Calculated properties

θ-CuAl2 with Zn substituted on Cu sites at the (101)[010] symmetric tilt grain boundary, one solute atom per 0.92 nm² by r²SCAN (remark: not checked against measurements; a lower structure of the clean boundary exists) -> min E_seg vs. substitutional solute in bulk CuAl2 (E_seg < 0: segregation favored) -0.02 eV